First-principles data

| Compound | Symmetry | Case | Method | Remark | Result |
|---|---|---|---|---|---|
| ε-Cu$_{3}$Sn | Pmmn, orthorhombic | +1.2% uniaxial strain parallel to [010] | PET-OMAD-S (machine-learned potential) | - | strain-induced change in total energy 0.708 meV/atom; uniaxial stress (+ tensile, − compressive) 1.240 GPa |
| Sc3Ni2Ag | P4/mmm | -1.2% biaxial strain in the (100) plane | PET-OMAD-S (machine-learned potential) | - | strain-induced change in total energy 2.162 meV/atom; average in-plane stress (tensile positive) -1.720 GPa |
| rock-salt NY | Fm-3m, cubic | (111) biaxial strain, ε = -1.5% | revTPSS | - | strain-induced change in total energy 8.192 meV/atom; average in-plane stress (tensile positive) -5.847 GPa |
| delta′-NNb | P6$_{3}$/mmc, hexagonal | +3% strain along the [11-20] axis, no transverse cell relaxation | PET-OMat-S (machine-learned potential) | - | strain-induced change in total energy 15.75 meV/atom; uniaxial stress (+ tensile, − compressive) 14.82 GPa |
| GeSb2Te4 | R-3m | +4.5% biaxial strain in the (0001) plane | r2SCAN | doubtful | strain-induced change in total energy 18.66 meV/atom |
| Ga$_{2}$O$_{7}$Si$_{2}$ | C2/m, monoclinic | -3.6% uniaxial strain parallel to [001] | PET-OMat-S (machine-learned potential) | - | strain-induced change in total energy 9.748 meV/atom; uniaxial stress (+ tensile, − compressive) -7.799 GPa |
| orthorhombic BeN$_{2}$Si | Pna2$_{1}$, orthorhombic | -0.8% uniaxial strain parallel to [010] | PET-OMAD-S (machine-learned potential) | - | strain-induced change in total energy 0.679 meV/atom; uniaxial stress (+ tensile, − compressive) -3.334 GPa |
| CGe$_{5}$Si$_{8}$ | R3m, rhombohedral | (0001) biaxial strain, ε = -2% | MACE-MPA-0 (machine-learned potential) | - | strain-induced change in total energy 9.066 meV/atom; average in-plane stress (tensile positive) -3.685 GPa |
| Al$_{5}$Ir$_{3}$Pt$_{2}$ | P4/mmm, tetragonal | (001) biaxial strain, ε = +2% | MACE-MPA-0 (machine-learned potential) | - | strain-induced change in total energy 5.058 meV/atom; average in-plane stress (tensile positive) 2.541 GPa |
| GeHf$_{2}$ | I4/mcm, tetragonal | (110) biaxial strain, ε = -1.6% | r2SCAN | doubtful | strain-induced change in total energy 9.349 meV/atom |
| Ge4Sn4S2Te5Se | P2/m | +3% biaxial strain in the (001) plane | SOGGA | - | strain-induced change in total energy 10.82 meV/atom; average in-plane stress (tensile positive) 2.266 GPa |
| Ag$_{6}$CsRbTe$_{4}$ | C2/m, monoclinic | -1.6% uniaxial strain parallel to [001] | r2SCAN | - | strain-induced change in total energy 0.414 meV/atom; uniaxial stress (+ tensile, − compressive) -0.213 GPa |